DFT results

rearranged form of bare C54-TiSi2(001), after adsorbing 15.3 Cl per nm², removal of one surface atom as TiCl4(g), periodic surface cell, 1.57 nm² in area by rev-vdW-DF2//r²SCAN+rVV10 (remark: not checked against measurements; a rebuilt layer, which a real surface needn't reach; an upper bound) => energy required for removal at the least strongly held site found, any ligands being taken from the surface 0.49 eV
reaction IrCp(CO)2(g) + 5/6 O3(g) → Ir(s) + 5/6 CpH(g) + 17/6 CO(g) + 5/6 O2(g) by CCSD(T) with measured sublimation enthalpies => 298 K reaction enthalpy -1.50 eV
non-crystalline Ga-Zn oxide of metal composition Ga:Zn = 1:2, O atom (bonded to 1 Ga and 2 Zn; 3.56 Å from the defect) at an O vacancy (charge +2; the missing O was bonded to 1 Ga and 2 Zn; nearest metals Zn at 2.5 Å, Zn at 2.5 Å, Ga at 2.9 Å, Ga at 3.1 Å and Ga at 3.4 Å) by HSE06 on r²SCAN geometries (remark: such values missed their lab check; a learned potential made the glass; includes a lasting rearrangement of the glass) => NQCC C_Q for ¹⁷O 5.48 MHz
monolayer In₂S₃ in the α-In₂Se₃ structure, at -2% biaxial strain, in a form with sixfold metals and the middle anion moved along a lattice vector, on the polar form's lattice by DFT-LDA (remark: not checked against measurements) => energy difference ΔE with respect to the polar phase -105.86 meV per 5-atom cell
m-HfO₂(001)/a-SiO₂ heterostructure, Hf atom (bonded to 6 O at 1.88 to 2.73 Å; 2.6 Å from the defect's centre; 0.7 Å into the monoclinic HfO2 from the interface) at an O vacancy (charge +2; 2.6 Å into the monoclinic HfO2 from the interface) in a stack by PBEsol ΔSCF on HSE06 geometries (remark: atoms' shifts narrowly missed their lab check; one small model of the interface; the frozen core made Hf's shifts 21% too large in test molecules) => Hf 4f core-level shift (CLS) referenced to the mean binding energy within the m-HfO₂ in the absence of the defect 0.46 eV, frozen-orbital (initial-state) contribution to the Hf 4f BE shift relative to the mean line of the defect-free monoclinic HfO₂ interior 0.17 eV, final-state term of ΔE_B(Hf 4f) relative to the mean E_B inside defect-free monoclinic HfO₂ 0.29 eV
a-InGaZnO₄ at a low density of 5.53 g/cm³, In atom (bonded to 6 O; 3.66 Å from the defect) at interstitial H (charge -1; as H on metal; nearest metals Ga at 1.6 Å, Zn at 2.0 Å, Ga at 2.6 Å, Zn at 3.1 Å and In at 3.2 Å) by r2SCAN meta-GGA (remark: such values missed their lab check, which had only other elements; a learned potential made the glass; usually not the lowest form at this charge) => ¹¹⁵In quadrupolar coupling constant C_Q -170 MHz, EFG asymmetry parameter η 0.58
gaseous Mo(PMe3)2, name: bis(trimethylphosphine)molybdenum by binary-encounter-Bethe (BEB) theory on Hartree-Fock orbitals with an ωB97M-V threshold (remark: not checked against measurements; Hartree-Fock's electronic state may differ from DFT's) => rate coefficient for ionization by electron impact (Maxwell–Boltzmann distribution, k_BT_e = 2 eV) 1e-14 m³/s, rate coefficient for ionization by electron impact (Maxwell–Boltzmann distribution, k_BT_e = 3 eV) 3e-14 m³/s, rate coefficient for ionization by electron impact (Maxwell–Boltzmann distribution, k_BT_e = 5 eV) 9.3e-14 m³/s, rate coefficient for ionization by electron impact (Maxwell–Boltzmann distribution, k_BT_e = 10 eV) 3.1e-13 m³/s
AlI₃* on Mo(111) by rev-vdW-DF2 => shortest Al–Mo bond length between adsorbate and surface 2.66 Å, shortest I–Mo bond length between adsorbate and surface 2.73 Å, longest Al-I bond length in the adsorbate 2.91 Å
amorphous InGaZnO_x (In/Ga/Zn molar ratio 3/2/1), O atom (bonded to 1 In and 2 Ga at 1.81 to 2.16 Å), pristine, quenched model 1 by HSE06 on r²SCAN geometries (remark: such values missed their lab check; a learned potential made the glass; the sign means little, as η is near 1) => NQCC C_Q for ¹⁷O 4.12 MHz
dissociation of adsorbed AlH(CH₃)I into Al(CH₃)I* and H* on Al-terminated Al₃Ta(110) by RPBE//rev-vdW-DF2 (remark: the top lies below the separated reactants or products) => activation energy from the adsorbed reactant 0.44 eV, transition-state energy relative to the gas-phase reactant -0.96 eV
Si(111) surface with every top-layer Si atom singly H-terminated, reaction Si-H* + MoO2Cl2 → Si-MoO2Cl* + HCl (ligand exchange on a hydrogen-ended surface), slab model with a 1.15 nm² lateral cell by HSE06-D3(BJ)//r²SCAN+rVV10 with a ωB97M-V cluster correction (remark: not checked against measurements) => surface reaction barrier from the adsorbed reactant, E_act 1.60 eV, E_TS − E(separated reactants) 1.16 eV, backward barrier from the adsorbed products 0.99 eV, effective energy barrier including the desorption step (largest climb from any state to any later state) 1.60 eV
clean (110) surface of GaAs, Cl atom (bonded to Ga of the surface) of the adsorbed product of the step MoO2Cl2 → MoO2Cl* + Cl*, θ = 0.74 nm⁻² by PBEsol ΔSCF on r²SCAN+rVV10 geometries (remark: its lab check passed, but had no case like this; the product may have lower forms) => chlorine 2p3/2 ionisation energy referred to the adsorbate-free surface's vacuum level after calibration against a single measured line 202.95 eV
gas-phase reaction In(NH2)2(NMe2) → In(NH2)2 + NMe2 by a collision-limit estimate on r²SCAN-D4//PBE0-D3(BJ) (remark: not checked against measurements) => log10 of the upper limit to the high-pressure-limit rate constant (s⁻¹) at 200 °C -3.3, log10 of the upper limit to the high-pressure-limit rate constant (s⁻¹) at 300 °C 0.7, log10 of the upper limit to the high-pressure-limit rate constant (s⁻¹) at 400 °C 3.4
Ta in Im-3m, in biaxial tension in (110), equal strains in the plane, free along its normal by r2SCAN meta-GGA => minimum phonon frequency over q-points commensurate with a small supercell at a biaxial strain of 4% (excluding acoustic modes at Γ, imaginary given as negative) 0.93 THz, minimum phonon frequency over q-points commensurate with a small supercell at a biaxial strain of 6% (excluding acoustic modes at Γ, imaginary given as negative) 0.57 THz
the aqueous conversion of [Si(C6H6O7)(OH)3]⁻ (trigonal bipyramidal, singlet, ligand bound by 1 alcohol O and 1 carboxyl O, protonated at carboxyl O ×2) to [Si(C6H5O7)(OH)2]⁻ (square pyramidal, singlet, ligand bound by 1 alcohol O and 2 carboxyl O, protonated at carboxyl O), balanced by liquid water; ligand, in any protonation state: citrate by PBE0-D3(BJ)/SMD//B3LYP-D4 with no outer waters (remark: not checked against measurements) => standard ΔG at 25 °C 6.3 kJ mol⁻¹
gaseous IrCl2Br⁺, quartet, cation of: bromodichloroiridium by ωB97M-V//ωB97X-D3(BJ) (remark: a ground state's spin is unsure) => change in electronic energy from quartet to doublet 0.01 eV